Simulation summary

nickel (space group Fm-3m, no. 225), Sn at a substitutional site, sublattice concentration 1/27 / r2SCAN meta-GGA / lattice constant a: 3.514 Å / mean distance from the doped site to its 12 nearest neighbours: 2.538 Å / change in volume per atom: 3.308 %
Y2ScAlN4 (space group C2/m, no. 12), La incorporated on the Y sublattice, sublattice concentration 1/8 / r2SCAN meta-GGA (remark: doubtful: the cells may differ in a second way, such as a distortion that only some of them made, so their differences needn't come from the stated change) / lattice constant a: 10.83 Å / lattice constant b: 3.283 Å / lattice constant c: 5.872 Å / mean distance from the doped site to its 6 nearest neighbours: 2.531 Å / change in volume per atom: 4.975 %
C15 EuPt2, Co incorporated on the Pt sublattice, sublattice concentration 1/16 / GGA-PBEsol / lattice constant a: 7.634 Å / mean distance from the doped site to its 6 nearest neighbours: 2.599 Å / change in volume per atom: -1.263 %
Zr2ZnAl (space group I4/mmm, no. 139), Pb incorporated on the Al sublattice, sublattice concentration 1/8 / r2SCAN meta-GGA / lattice constant a: 4.350 Å / lattice constant c: 8.060 Å / mean distance from the doped site to its 12 nearest neighbours: 3.066 Å / change in volume per atom: 1.405 %
Na6Ca3Ge3SeBr17 (space group P1) / HSE06 hybrid DFT / lattice constant a: 7.323 Å / lattice constant b: 7.338 Å / lattice constant c: 19.67 Å
La6As2SbBi3 (space group P-1, no. 2), P incorporated on the Bi sublattice (site 2 of 2), sublattice concentration 1/9 / r2SCAN meta-GGA / lattice constant a: 4.565 Å / lattice constant b: 9.152 Å / lattice constant c: 10.21 Å / mean distance from the doped site to its 6 nearest neighbours: 3.152 Å / change in volume per atom: -1.323 %
stannite copper zinc tin selenide, Li incorporated on the Sn sublattice, sublattice concentration 1/4 / r2SCAN meta-GGA / lattice constant a: 5.634 Å / lattice constant c: 11.46 Å / mean distance from the doped site to its 4 nearest neighbours: 2.470 Å / change in volume per atom: -1.653 %
vanadyl molybdate (space group P4/n, no. 85), F incorporated on the O sublattice (1-fold site), dopant: F, 5% / HSE06+D3 / lattice constant a: 6.695 Å / lattice constant c: 4.183 Å / mean distance from the doped site to its nearest neighbour: 1.935 Å / change in volume per atom: -3.490 %